K₃TeS₂ (P6̄2m) was studied in r2SCAN+rVV10, where its cell volume per atom equals 34.2 Å³/atom.

C₆H₁₈MnN₄Se₃Sn (P1̄) was studied in r2SCAN+rVV10, where its cell volume per atom equals 10.5 Å³/atom.

La4CuZn (P4/mmm) was studied in r2SCAN meta-GGA, where its cell volume per atom equals 29.6 Å³/atom.

Within r2SCAN meta-GGA, La₂Ag₃Zn₄In (P4̄m2) is found to have a cell volume per atom of 21.4 Å³/atom.

Rb3U3NpS8 (R-3m) was studied in r2SCAN+rVV10, where its cell volume per atom equals 29.9 Å³/atom.

Within r2SCAN meta-GGA, EuRhSi₃ (I4mm) is found to have a cell volume per atom of 17.4 Å³/atom.

Within r2SCAN meta-GGA, La₂Pt₂Sb (P4/mbm) is found to have a cell volume per atom of 24.8 Å³/atom.

NaCeCl₄ (P1̄) was studied in r2SCAN+U, where its cell volume per atom equals 27.2 Å³/atom.

CrIrF6 (R-3) was studied in r2SCAN+U, where its cell volume per atom equals 11.8 Å³/atom.

Within r2SCAN+U, CeTaV₂O₆ (R3) is found to have a cell volume per atom of 12.4 Å³/atom.

MnZr2N3 (Immm) was studied in r2SCAN meta-GGA, where its cell volume per atom equals 11.1 Å³/atom.

Y₆Mg₂₃Co (Fm3̄m) was studied in r2SCAN meta-GGA, where its cell volume per atom equals 24.3 Å³/atom.